{"compound": "ordered Hg0.5Zn0.5S", "space_group": "P3m1, No. 156", "system": "Li_Hg, sublattice concentration 1/9", "method": "GGA-PBE", "remark": "doubtful", "net μ_spin per cell [μ_B]": 0.000, "maximum spin magnetic moment on a single atom [μ_B]": 0.000}
{"compound": "yttrium monoaluminate (YAlO3)", "space_group": "R32, No. 155", "system": "Zr_Y, sublattice concentration 1/8", "method": "WC", "net μ_spin per cell [μ_B]": 1, "maximum spin magnetic moment on a single atom [μ_B]": 0.521}
{"compound": "HfSrC3N6", "space_group": "R3, No. 146", "system": "La_Sr, sublattice concentration 1/4", "method": "GGA-PBEsol", "net μ_spin per cell [μ_B]": 0.998, "maximum spin magnetic moment on a single atom [μ_B]": 0.128}
{"compound": "NbLi3S4", "space_group": "P-43m, No. 215", "system": "As_S, with 25% arsenic", "method": "GGA-PBE", "net μ_spin per cell [μ_B]": 1, "maximum spin magnetic moment on a single atom [μ_B]": 0.278}
{"compound": "paraelectric CDP", "system": "Si_P, sublattice concentration 1/4", "method": "PBE+D3", "remark": "doubtful", "net μ_spin per cell [μ_B]": 0.000, "maximum spin magnetic moment on a single atom [μ_B]": 0.000}
{"compound": "Li3BN2", "space_group": "P42/mnm", "system": "Zn substituting for B, 1 in 4", "method": "r²SCAN", "net μ_spin per cell [μ_B]": 1, "maximum spin magnetic moment on a single atom [μ_B]": 0.281}
{"compound": "GaSr2SbO6", "space_group": "P4/mbm, No. 127", "system": "neutral Va_Ga, 40-atom host supercell", "method": "GGA-PBEsol", "remark": "doubtful: the moment doesn't fit the electron count, so bands are partly filled on this k-mesh", "net μ_spin per cell [μ_B]": 1.71, "maximum spin magnetic moment on a single atom [μ_B]": 0.167}
{"compound": "ordered W0.5Mo0.5Se2", "space_group": "P-6m2, No. 187", "system": "vanadium-on-W substitution, sublattice concentration 1/4", "method": "vdW-DF-cx", "remark": "doubtful: the moment doesn't fit the electron count, so bands are partly filled on this k-mesh", "net μ_spin per cell [μ_B]": 0.623, "maximum spin magnetic moment on a single atom [μ_B]": 0.319}
{"compound": "ordered Ge1.5Si1.5N4", "space_group": "R3, No. 146", "system": "C_N (next to 3 Ge), sublattice concentration 1/16", "method": "GGA-PBEsol", "net μ_spin per cell [μ_B]": 0.999, "maximum spin magnetic moment on a single atom [μ_B]": 0.365}
{"compound": "full-Heusler AlFe2Nb", "system": "W_Nb, sublattice concentration 1/8", "method": "GGA-PBE", "remark": "doubtful", "net μ_spin per cell [μ_B]": 0.442, "maximum spin magnetic moment on a single atom [μ_B]": 0.047}
{"compound": "magnesium silicon nitride (MgSiN2)", "space_group": "R3m, No. 160", "system": "O_N (3-fold site), sublattice concentration 1/14", "method": "GGA-PBEsol", "net μ_spin per cell [μ_B]": 1, "maximum spin magnetic moment on a single atom [μ_B]": 0.204}
{"compound": "manganese(II) selenide (MnSe)", "space_group": "R-3m, No. 166", "system": "Al_Mn, sublattice concentration 1/14", "method": "GGA-PBE", "net μ_spin per cell [μ_B]": 4, "maximum spin magnetic moment on a single atom [μ_B]": 4.157}
{"compound": "alpha-trisilicon tetranitride", "system": "neutral Va_N (site 2 of 4), 28-atom host supercell", "method": "WC", "net μ_spin per cell [μ_B]": 1, "maximum spin magnetic moment on a single atom [μ_B]": 0.048}
{"compound": "half-Heusler titanium cobalt antimonide", "system": "neutral H_i, 24-atom host supercell", "method": "GGA-PBEsol", "remark": "doubtful", "net μ_spin per cell [μ_B]": 0.181, "maximum spin magnetic moment on a single atom [μ_B]": 0.032}
{"compound": "ordered CdS0.75Te0.25", "space_group": "P3m1, No. 156", "system": "Sb_S (site 2 of 3), sublattice concentration 1/12", "method": "HSE", "remark": "doubtful", "net μ_spin per cell [μ_B]": 0.000, "maximum spin magnetic moment on a single atom [μ_B]": 0.000}
{"compound": "2H-tungsten(IV) selenide", "system": "Sb_W, sublattice concentration 1/8", "method": "HSE", "remark": "doubtful", "net μ_spin per cell [μ_B]": 1}
{"compound": "ordered Al0.75Ga0.25N", "space_group": "Pm-3m, No. 221", "system": "C_N (next to 6 Al), sublattice concentration 1/16", "method": "r2SCAN+D3(BJ)", "remark": "doubtful", "net μ_spin per cell [μ_B]": 0.341, "maximum spin magnetic moment on a single atom [μ_B]": 0.044}
{"compound": "Sn4PbTe5", "space_group": "I4/mmm, No. 139", "system": "Sb_Sn (site 2 of 2), with 12.5% antimony", "method": "GGA-PBEsol", "remark": "doubtful", "net μ_spin per cell [μ_B]": 0.261, "maximum spin magnetic moment on a single atom [μ_B]": 0.070}
{"compound": "ScSbTe3", "system": "Pb_Sc in a sheet, sublattice concentration 1/4", "method": "DFT-LDA", "remark": "doubtful", "net μ_spin per cell [μ_B]": 0.000, "maximum spin magnetic moment on a single atom [μ_B]": 0.000}
{"compound": "β-quartz-type beryllium difluoride", "system": "Au_Be, sublattice concentration 1/9", "method": "GGA-PBE", "net μ_spin per cell [μ_B]": 1, "maximum spin magnetic moment on a single atom [μ_B]": 0.635}
{"compound": "vacancy-ordered double perovskite Rb2SnBr6", "space_group": "Fm-3m", "system": "Te substituting for Br, 16.7% Te", "method": "PBE+D3(BJ)", "remark": "doubtful: the moment doesn't fit the electron count, so bands are partly filled on this k-mesh", "net μ_spin per cell [μ_B]": 0.844, "maximum spin magnetic moment on a single atom [μ_B]": 0.351}
{"compound": "NaH6TeO6F", "space_group": "R3, No. 146", "system": "neutral H_i, 30-atom host supercell", "method": "DFT-LDA", "remark": "doubtful", "net μ_spin per cell [μ_B]": 0.001, "maximum spin magnetic moment on a single atom [μ_B]": 0.000}
{"compound": "MgCd2Se3", "space_group": "P21", "system": "Sb substituting for Mg, 1 in 4", "method": "GGA-PBE", "net μ_spin per cell [μ_B]": 0.905, "maximum spin magnetic moment on a single atom [μ_B]": 0.257}
{"compound": "WMoS2Se2", "space_group": "P-6m2", "system": "F substituting for S, 1 in 8", "method": "r2SCAN+rVV10", "remark": "doubtful", "net μ_spin per cell [μ_B]": 0.125, "maximum spin magnetic moment on a single atom [μ_B]": 0.037}
{"compound": "SnK2GeSb2", "space_group": "P3m1, No. 156", "system": "In_Sn (site 1 of 2), sublattice concentration 1/8", "method": "GGA-PBEsol", "remark": "doubtful", "net μ_spin per cell [μ_B]": 0.269, "maximum spin magnetic moment on a single atom [μ_B]": 0.009}
{"compound": "zircon-type calcium chromate(VI)", "system": "neutral Va_O, 36-atom host supercell", "method": "GGA-PBE", "net μ_spin per cell [μ_B]": 1.938}
{"compound": "Sr3GaP3", "space_group": "Cmce", "system": "neutral Sr vacancy (7-fold site), 28-atom cell", "method": "r²SCAN", "remark": "doubtful: the moment doesn't fit the electron count, so bands are partly filled on this k-mesh", "net μ_spin per cell [μ_B]": 1.375, "maximum spin magnetic moment on a single atom [μ_B]": 0.151}
{"compound": "Ga5BAs6", "space_group": "P3m1", "system": "neutral Li interstitial, 48-atom cell", "method": "GGA-PBEsol", "remark": "doubtful", "net μ_spin per cell [μ_B]": 1}
{"compound": "TaLi7O6", "space_group": "R3, No. 146", "system": "Ni_Li (site 3 of 3), with 14.3% nickel", "method": "GGA-PBEsol", "net μ_spin per cell [μ_B]": 1, "maximum spin magnetic moment on a single atom [μ_B]": 0.958}
{"compound": "GeSiN2O", "space_group": "P21", "system": "neutral N vacancy (next to 1 Ge and 2 Si), 30-atom cell", "method": "GGA-PBE", "net μ_spin per cell [μ_B]": 1, "maximum spin magnetic moment on a single atom [μ_B]": 0.359}
{"compound": "CdInAlO4", "space_group": "R3m", "system": "Hg substituting for In, under +1.5% of biaxial strain in the (0001) plane (on the ordered crystal's own axes), 1 in 4", "method": "r²SCAN", "net μ_spin per cell [μ_B]": 1, "maximum spin magnetic moment on a single atom [μ_B]": 0.143}
{"compound": "Al2GaP3", "space_group": "P3m1, No. 156", "system": "neutral Va_Al (site 1 of 2), 24-atom host supercell", "method": "GGA-PBEsol", "net μ_spin per cell [μ_B]": 1.083, "maximum spin magnetic moment on a single atom [μ_B]": 0.165}